{"compound": "amorphous SiO2 with 4.1 OH per nm²", "system": "etch step (*O)3Si(OH) + H2O(g) + H2O(g) → (*O)2Si(OH)2 + *OH + H2O(g) (H2O breaking the Si-O back bond, with a second H2O as the proton's relay), at the Si that starts bonded to O at 1.60, O at 1.63, O at 1.64 and O at 1.64 Å, whose 1.64 Å bond breaks, 1.45 nm² cell", "method": "HSE06-D3(BJ)//r²SCAN+rVV10 with a CCSD(T) cluster correction", "remark": "not checked against measurements; one patch of a glass that a learned potential made; one site of one small amorphous model; the surface is metastable, as it has a lower form", "co-adsorption energy of both molecules before reaction (negative if bound) [eV]": -1.29, "reaction energy (from the separated reactants to the separated products) [eV]": -0.42, "reaction energy (from the separated reactants to the adsorbed products, before desorption) [eV]": -0.77}
{"compound": "pristine surface of amorphous InGaZnO4", "system": "O atom (bonded to C; one of 5 alike) of intact adsorbed dicobalt hexacarbonyl tert-butylacetylene, coverage = 0.86/nm2", "method": "HSE06 ΔSCF on r²SCAN+rVV10 geometries", "remark": "not checked against measurements; one small patch, and a learned potential made the glass; less sure, as electrons probably drifted into a level that the hole pulls down", "core-level O 1s binding-energy shift (relative to O bonded to C in gaseous CCTBA) [eV]": -0.02}
{"compound": "CuAu-ordered GaAlAs2", "space_group": "P-4m2", "system": "interstitial Li, an ordered alloy, in the growth that favours it most, with chemical potentials relative to the elements of -0.87 eV for Li", "method": "r²SCAN with HSE06 band edges + a hydrogenic model with r²SCAN's band mass", "remark": "a lower state may be missing; not checked against measurements", "formation energy with Fermi level at valence band top (charge 0) [eV]": 1.36}
{"compound": "unsupported (111) nanosheet comprising 5 cationic layers of orthorhombic Pca21-ZrO2", "system": "polar axis c, in-plane lattice relaxed, with areas as cut, with 1 × (OH⁻ added on the positive face and H⁺ added on the negative face) per 46 Å² cell", "method": "r²SCAN+rVV10", "remark": "not checked against measurements", "surface energy (mean of both faces, relative to the crystal and free H2O at 0 K) [J/m2]": 1.1, "energy relative to the bulk monoclinic (P21/c) phase and free H2O at 0 K [meV per cation]": 348.1, "energy of the crystal that it was cut from relative to the bulk monoclinic (P21/c) phase [meV per cation]": 34.8, "energy change from the bare film (per pair of charges put on the faces, taking up H2O, negative if favorable) [eV]": -2.630}
{"compound": "fluorinated α-Al2O3(0001), with 15.3 bridging F per nm²", "system": "recoil ejection of AlF from the surface, kick along the outward normal to the group AlF as a whole with ligands that it shared with its neighbours, which has 3 Al-O, 2 Al-F and 1 F-Al bonds to the surface and whose Al lies 0.84 Å below the highest atom, 1.37 nm² cell at 0 K", "method": "r²SCAN molecular dynamics", "remark": "not checked against measurements; may be off, as the trajectory didn't conserve energy well; it probably has to squeeze past another atom; the threshold for a recoil of one of its atoms alone could be quite different", "threshold recoil energy (at which the Al leaves as AlF3) [eV]": 7.06}
{"compound": "diamond cubic Si", "system": "Tl(Si) defect, global-minimum configuration found for each charge state", "method": "HSE", "relaxation volume (charge -1, Fermi level at the valence band top) [Å³]": 12.1, "relaxation volume (charge -1, Fermi level at the conduction band bottom) [Å³]": 15.0, "slope of the formation energy with tensile biaxial strain in the (001) plane (charge -1, Fermi level at the valence band top) [meV/%]": -93, "slope of the formation energy with tensile strain under uniaxial stress along [110] (charge -1, Fermi level at the valence band top) [meV/%]": -44}
{"compound": "CHCHCCHCHC* decomposition to CCHCHCCHC* + H* on the Si termination of C49-TiSi2(021) in the a < c < b cell setting", "method": "harmonic transition-state theory on rev-vdW-DF2", "remark": "this method missed its lab check on barriers; the surface itself rearranges", "log10 of the forward rate constant in s⁻¹ (200 °C)": 5.7, "log10 of the forward rate constant in s⁻¹ (300 °C)": 7.1, "log10 of the forward rate constant in s⁻¹ (400 °C)": 8.2}
{"compound": "one W atom on a free-standing trigonal-prismatic (1H) WSe2 monolayer with two adjacent Se top-bottom pairs missing", "method": "r²SCAN+rVV10", "remark": "not checked against measurements; leaving the opening costs more", "barrier to pass through the sheet from where it lands [eV]": 1.13}
{"compound": "O-site F dopant in amorphous InGaZnO (In/Ga/Zn = 2/3/1)", "system": "O position with first-shell Ga at 1.84, 1.87 Å and In at 2.07 Å in the undefected host, EF at the CB minimum, (1/2)F2 and (1/2)O2 as energy references", "method": "DD-PBE0", "remark": "a learned potential made the glass; not checked against measurements; one site in one model; includes a lasting rearrangement of the glass", "formation energy (charge -1) [eV]": 0.54}
{"compound": "H-terminated Si(001)-(2×1)", "system": "reaction AsH3(g) + H* → AsH2* + H2(g) (exchange with a surface group; the two bonds swap partners) at a surface Ge atom next to Ge, 2.36 nm² supercell", "method": "RPBE//r²SCAN+rVV10", "remark": "not checked against measurements", "adsorption energy before reaction (negative if bound) [eV]": 0.17, "reaction energy (from the separated reactants to the separated products) [eV]": -0.29, "reaction energy (from the separated reactants to the adsorbed products, before desorption) [eV]": -0.11, "desorption energy of the gaseous product [eV]": -0.18}
{"compound": "adsorbate-free Cu(111) surface", "system": "ordered monolayer of the sulfonic acid C4H10O3S (R-SO3H → RSO3* + ½ H2, R = butyl), 4.55 molecules per square nanometre, with 1 in the computational cell", "method": "BEEF-vdW on rev-vdW-DF2 geometries", "remark": "this kind of calculation missed its lab check; such changes were mostly too negative", "change in work function on coating [eV]": 0.02}
{"compound": "W(110) (clean surface)", "system": "reaction HfCp(OMe)3 → C8H13HfO3* + H* (by C-H scission; HfCp(OMe)3 = (cyclopentadienyl)trimethoxohafnium) at a full inhibitor layer of bis(dimethylamino)dimethylsilane (bound by SiMe2(NMe2)2 → SiC4H12N* + C2H6N*; 1.3 per nm²), in-plane cell area 1.48 nm², pressure of the gas 10 Pa", "method": "transition-state theory on optB88-vdW//r²SCAN+rVV10", "remark": "not checked against measurements; assumes that the H is carried off; with estimated vibrations", "log10 of the net rate per site in s⁻¹, ignoring competing reactions (150 °C)": -13.5, "log10 of the net rate per site in s⁻¹, ignoring competing reactions (250 °C)": -12.3, "log10 of the net rate per site in s⁻¹, ignoring competing reactions (350 °C)": -11.5}
{"compound": "SiHCl* → SiCl* + H* on the Si-terminated tetragonal MoSi2(112) surface", "method": "rev-vdW-DF2", "remark": "not checked against measurements; the surface itself rearranges", "reaction energy (each species adsorbed separately) [eV]": -0.14}
{"compound": "Mo solute at the Σ13 (31-40)/[0001] symmetrical tilt grain boundary of hcp Ru", "system": "on the most open Ru site of the GB, 1 solute/0.83 nm²", "method": "r²SCAN", "remark": "this method missed its lab check", "segregation energy from a substitutional site in bulk Ru (negative if bound) [eV]": -0.38}
{"compound": "monoclinic HfO2", "system": "N(O) defect, oxygen site having 3 hafnium neighbours, mean distance 2.08 Å, excess of spin-up over spin-down worth 1 μB at charge +2 and 0 μB at charge +1, charge +2 relaxed to a metastable form", "method": "DD-r²SCAN + one-dimensional multiphonon theory with HSE06 coupling", "remark": "one charge is never the lowest (negative U); the host also self-traps holes; such values missed their lab check badly, and real capture can be far faster", "direct multiphonon capture cross-section at 300 K (hole capture at charge +1) [cm²]": 1.4e-18}
{"compound": "gas-phase silylation Cu(acac)2 + SiH4 → Cu(SiH3)(acac) + Hacac", "system": "Hacac: acetylacetone (enol), acac: acetylacetonate", "method": "PW6B95-D3(BJ)//ωB97X-D3(BJ)", "remark": "not checked against measurements", "reaction enthalpy at 298 K [kJ/mol]": 123.2}